Simulation summary

[transition-state theory on optB88-vdW//r2SCAN+rVV10] clean (110) facet of W, reaction [C4H9S]* + Ru(tmm)(CO)3 → [C4H9S]Ru(tmm)(CO)2* + CO (Ru(tmm)(CO)3 = tricarbonyl(trimethylenemethane)ruthenium) at a full inhibitor layer of butanethiol (bound by BuSH → C4H9S* + ½ H2; 6.1 per nm²), less one molecule per cell,, 1.48 nm² surface unit cell, gas-phase pressure of 10 Pa (remark: not checked against measurements; from a constrained structure, not a true saddle; the reference layer relaxed to a lower form; the separated products may be too high; the top may be a constrained point on the way into the layer; with estimated vibrations): log10 of the net turnover frequency in s⁻¹ at 150 °C, neglecting competing reactions = -22.3, log10 of the net turnover frequency in s⁻¹ at 250 °C, neglecting competing reactions = -18.3, log10 of the net turnover frequency in s⁻¹ at 350 °C, neglecting competing reactions = -15.6
[transition-state theory on optB88-vdW//r2SCAN+rVV10] clean (111) facet of Pt, reaction [C4H9O3P]H* + Hf(NMe2)4 → [C4H9O3P]Hf(NMe2)3* + HNMe2 (Hf(NMe2)4 = tetrakis(dimethylamido)hafnium) at a full inhibitor layer of butylphosphonic acid (bound by BuPO3H2 → PC4H10O3* + ½ H2; 4.8 per nm²), less one molecule per cell,, 1.67 nm² surface unit cell, gas-phase pressure of 10 Pa (remark: not checked against measurements; an upper limit; the reference layer relaxed to a lower form; with estimated vibrations): log10 of the net turnover frequency in s⁻¹ at 150 °C, neglecting competing reactions = 4.1, log10 of the net turnover frequency in s⁻¹ at 250 °C, neglecting competing reactions = 4.1, log10 of the net turnover frequency in s⁻¹ at 350 °C, neglecting competing reactions = 4.0
[transition-state theory on optB88-vdW//r2SCAN+rVV10] hydroxylated m-ZrO₂(1̄11) surface (4.5 bridging OH/nm²), reaction Zr(NMe2)4 → Zr(NMe2)3* + NMe2* (Zr(NMe2)4 = tetrakis(dimethylamido)zirconium) at a full inhibitor layer of acetylacetone (enol) (bound by Hacac + OH* → C5H7O2* + H2O; 3.0 per nm²), 1.33 nm² surface unit cell, gas-phase pressure of 10 Pa (remark: not checked against measurements; from a constrained structure, not a true saddle; the final products' energy is unknown; with estimated vibrations): log10 of the net turnover frequency in s⁻¹ at 150 °C, neglecting competing reactions = -46.9, log10 of the net turnover frequency in s⁻¹ at 250 °C, neglecting competing reactions = -39.5, log10 of the net turnover frequency in s⁻¹ at 350 °C, neglecting competing reactions = -34.5
[transition-state theory on rev-vdW-DF2//r2SCAN+rVV10] clean (111) facet of Cu, reaction Ru(EtCp)2 → Ru(EtCp)* + EtCp* (Ru(EtCp)2 = bis(ethylcyclopentadienyl)ruthenium) at a full inhibitor layer of butanoic acid (bound by nPrCOOH → C4H7O2* + ½ H2; 6.1 per nm²), 1.48 nm² surface unit cell, gas-phase pressure of 10 Pa (remark: not checked against measurements; a surface atom is drawn up, over an unknown barrier; from a constrained structure, not a true saddle; the final products' energy is unknown; the inhibitors move aside, over an unknown barrier; with estimated vibrations): log10 of the net turnover frequency in s⁻¹ at 150 °C, neglecting competing reactions = -44.4, log10 of the net turnover frequency in s⁻¹ at 250 °C, neglecting competing reactions = -36.0, log10 of the net turnover frequency in s⁻¹ at 350 °C, neglecting competing reactions = -30.3
[transition-state theory on rev-vdW-DF2//r2SCAN+rVV10] clean (0001) facet of Ru, reaction [C6H17N2Si]* + HfCp2Me2 → Me* + [C6H17N2Si]Hf(C5H5)2Me* (HfCp2Me2 = bis(cyclopentadienyl)dimethylhafnium) at a full inhibitor layer of bis(dimethylamino)dimethylsilane (bound by SiMe2(NMe2)2 → SiC6H17N2* + ½ H2; 1.9 per nm²), less one molecule per cell,, 1.57 nm² surface unit cell, gas-phase pressure of 10 Pa (remark: not checked against measurements; from a constrained structure, not a true saddle; the product can fall back, so it assumes a further step that takes 1 s; with estimated vibrations): log10 of the net turnover frequency in s⁻¹ at 150 °C, neglecting competing reactions = -18.5, log10 of the net turnover frequency in s⁻¹ at 250 °C, neglecting competing reactions = -17.0, log10 of the net turnover frequency in s⁻¹ at 350 °C, neglecting competing reactions = -16.6
[transition-state theory on rev-vdW-DF2//r2SCAN+rVV10] H/Ge(100)-(2×1) at one H per dimer atom, reaction Ru(tmm)(CO)3 → Ru(tmm)(CO)2* + CO (Ru(tmm)(CO)3 = tricarbonyl(trimethylenemethane)ruthenium), 1.28 nm² surface unit cell, gas-phase pressure of 10 Pa (remark: this method missed its lab check on sticking probabilities; with estimated vibrations): log10 of the net turnover frequency in s⁻¹ at 150 °C, neglecting competing reactions = -14.3, log10 of the net turnover frequency in s⁻¹ at 250 °C, neglecting competing reactions = -11.4, log10 of the net turnover frequency in s⁻¹ at 350 °C, neglecting competing reactions = -9.4, log10 of the net turnover frequency in s⁻¹ at 450 °C, neglecting competing reactions = -8.0
[transition-state theory on optB88-vdW//r2SCAN+rVV10] clean (001) surface of C54-TiSi₂, reaction C2H3O2* + H2O → AcOH + OH* at a full inhibitor layer of acetic acid (bound by AcOH → C2H3O2* + H*; 3.2 per nm²), 1.57 nm² surface unit cell, gas-phase pressure of 10 Pa (remark: r2SCAN+rVV10 missed its lab check on layers' densities and losses; includes a rearrangement of the surface; the loss may only thin the layer; the slab has a lower form): log10 of the net turnover frequency in s⁻¹ at 150 °C, neglecting competing reactions = -7.4, log10 of the net turnover frequency in s⁻¹ at 250 °C, neglecting competing reactions = -5.0, log10 of the net turnover frequency in s⁻¹ at 350 °C, neglecting competing reactions = -3.4, log10 of the net turnover frequency in s⁻¹ at 450 °C, neglecting competing reactions = -2.2
[transition-state theory on HSE06-D3(BJ)//r2SCAN+rVV10] amorphous Al2O3 with 7.2 OH per nm², reaction O-[C3H9Si]* + AlMe2(OiPr) → O-AlMe(OiPr)* + [C3H9Si]Me (AlMe2(OiPr) = isopropoxodimethylaluminium) at a full inhibitor layer of (dimethylamino)trimethylsilane (bound by SiMe3(NMe2) + H* → SiC3H9* + C2H7N; 2.7 per nm²), 1.11 nm² cell, gas at 10 Pa (remark: not checked against measurements; one patch of a glass that a learned potential made; the slab has a lower form; with estimated vibrations): log10 of the net turnover frequency in s⁻¹ at 150 °C, neglecting competing reactions = -7.2, log10 of the net turnover frequency in s⁻¹ at 250 °C, neglecting competing reactions = -6.7, log10 of the net turnover frequency in s⁻¹ at 350 °C, neglecting competing reactions = -6.3
[transition-state theory on optB88-vdW//r2SCAN+rVV10] amorphous HfO₂ with 6.7×10¹⁴ OH/cm², reaction O-H* + HfCpCl3 → O-HfCl3* + CpH (HfCpCl3 = trichloro(cyclopentadienyl)hafnium) at a full inhibitor layer of acetylacetone (enol) (bound by Hacac + OH* → C5H7O2* + H2O; 3.3 per nm²), less one molecule per cell,, 1.19 nm² surface unit cell, gas-phase pressure of 10 Pa (remark: not checked against measurements; one patch of a glass that a learned potential made; with estimated vibrations): log10 of the net turnover frequency in s⁻¹ at 150 °C, neglecting competing reactions = -9.8, log10 of the net turnover frequency in s⁻¹ at 250 °C, neglecting competing reactions = -8.3, log10 of the net turnover frequency in s⁻¹ at 350 °C, neglecting competing reactions = -7.3
[transition-state theory on r2SCAN+rVV10] Co native oxide surface model: wurtzite CoO(0001), 5.7 OH/nm², all bridging, reaction O-[C6H11]* + HfCl4 → O-HfCl3* + [C6H11]Cl* at a full inhibitor layer of 3-hexyne (bound by hexyne + H* → C6H11*; 2.8 per nm²), less one molecule per cell,, 1.40 nm² surface unit cell, gas-phase pressure of 10 Pa (remark: not checked against measurements; an unconfirmed saddle; other bonds change too; the product can fall back, so it assumes a further step that takes 1 s; with estimated vibrations): log10 of the net turnover frequency in s⁻¹ at 150 °C, neglecting competing reactions = -22.9, log10 of the net turnover frequency in s⁻¹ at 250 °C, neglecting competing reactions = -16.1, log10 of the net turnover frequency in s⁻¹ at 350 °C, neglecting competing reactions = -11.9
[transition-state theory on HSE06-D3(BJ)//r2SCAN+rVV10] amorphous Ta₂O₅ with 4.7×10¹⁴ OH/cm², reaction O-H* + Ru(EtCp)(dmpd) → O-Ru(dmpd)* + EtCpH (Ru(EtCp)(dmpd) = (2,4-dimethylpentadienyl)(ethylcyclopentadienyl)ruthenium), 1.27 nm² surface unit cell, gas-phase pressure of 10 Pa (remark: r2SCAN+rVV10 missed its lab check on sticking probabilities; one patch of a glass that a learned potential made; the product can fall back, so it assumes a further step that takes 1 s; the saddle may be that of another motion; the slab has a lower form): log10 of the net turnover frequency in s⁻¹ at 150 °C, neglecting competing reactions = -12.0, log10 of the net turnover frequency in s⁻¹ at 250 °C, neglecting competing reactions = -8.3, log10 of the net turnover frequency in s⁻¹ at 350 °C, neglecting competing reactions = -6.0, log10 of the net turnover frequency in s⁻¹ at 450 °C, neglecting competing reactions = -4.7
[transition-state theory on rev-vdW-DF2//r2SCAN+rVV10] amorphous MoO₃ with an OH density of 4.1 nm⁻², as a model of native Mo oxide, reaction Hf(MeCp)2Me2 → C14H19Hf* + H* (by C-H scission; Hf(MeCp)2Me2 = dimethylbis(methylcyclopentadienyl)hafnium), 1.46 nm² surface unit cell, gas-phase pressure of 10 Pa (remark: this method missed its lab check on sticking probabilities; a higher saddle may lie on the way; an unconfirmed saddle; an upper limit; one patch of a glass that a learned potential made; other bonds change too; with estimated vibrations): log10 of the net turnover frequency in s⁻¹ at 150 °C, neglecting competing reactions = -11.9, log10 of the net turnover frequency in s⁻¹ at 250 °C, neglecting competing reactions = -10.0, log10 of the net turnover frequency in s⁻¹ at 350 °C, neglecting competing reactions = -10.2, log10 of the net turnover frequency in s⁻¹ at 450 °C, neglecting competing reactions = -10.8
[transition-state theory on HSE06-D3(BJ)//r2SCAN+rVV10] methylated a-SiO₂ slab modeling SiOCH, bearing 2.8 Si-CH₃ groups and 1.4 OH groups per nm², reaction O-H* + Si(NCO)4 → O-Si(NCO)3* + HNCO at a full inhibitor layer of (dimethylamino)trimethylsilane (bound by SiMe3(NMe2) + H* → SiC3H9* + C2H7N; 0.7 per nm²), 1.45 nm² surface unit cell, gas-phase pressure of 10 Pa (remark: not checked against measurements; one patch of a glass that a learned potential made; the slab may have a lower form; with estimated vibrations): log10 of the net turnover frequency in s⁻¹ at 150 °C, neglecting competing reactions = -15.2, log10 of the net turnover frequency in s⁻¹ at 250 °C, neglecting competing reactions = -12.8, log10 of the net turnover frequency in s⁻¹ at 350 °C, neglecting competing reactions = -11.2
[transition-state theory on HSE06-D3(BJ)//r2SCAN+rVV10] hydrogen-terminated silicon (110) surface with one H atom on each topmost Si, reaction Si-H* + HfCl4 → Si-Cl* + HfHCl3, 1.25 nm² surface unit cell, gas-phase pressure of 10 Pa (remark: r2SCAN+rVV10 missed its lab check on sticking probabilities): log10 of the net turnover frequency in s⁻¹ at 150 °C, neglecting competing reactions = -10.5, log10 of the net turnover frequency in s⁻¹ at 250 °C, neglecting competing reactions = -8.5, log10 of the net turnover frequency in s⁻¹ at 350 °C, neglecting competing reactions = -7.2, log10 of the net turnover frequency in s⁻¹ at 450 °C, neglecting competing reactions = -6.2
[transition-state theory on optB88-vdW//r2SCAN+rVV10] bare Ta(110), reaction HfCl4 → HfCl3* + Cl* at a full inhibitor layer of aniline (bound by aniline → C6H6N* + ½ H2; 2.4 per nm²), less one molecule per cell,, 1.23 nm² cell, gas at 10 Pa (remark: not checked against measurements; the product can fall back, so it assumes a further step that takes 1 s; with estimated vibrations): log10 of the net turnover frequency in s⁻¹ at 150 °C, neglecting competing reactions = -6.3, log10 of the net turnover frequency in s⁻¹ at 250 °C, neglecting competing reactions = -4.9, log10 of the net turnover frequency in s⁻¹ at 350 °C, neglecting competing reactions = -4.0
[transition-state theory on ωB97M-V//r2SCAN+rVV10] amorphous Si3N4 with 4.3 NH2 and 4.3 NH per nm², reaction Mo(CO)6 → Mo(CO)5* + CO at a full inhibitor layer of octylphosphonic acid (bound by OctPO3H2 + NH2* → PC8H18O3* + NH3; 4.3 per nm²), 1.16 nm² cell, gas at 10 Pa (remark: not checked against measurements; from a constrained structure, not a true saddle; its edge-sharing tetrahedra may be unusually reactive; one patch of a glass that a learned potential made; other bonds change too; the final products' energy is unknown; the slab has a lower form; with estimated vibrations): log10 of the net turnover frequency in s⁻¹ at 150 °C, neglecting competing reactions = -93.3, log10 of the net turnover frequency in s⁻¹ at 250 °C, neglecting competing reactions = -75.6, log10 of the net turnover frequency in s⁻¹ at 350 °C, neglecting competing reactions = -63.5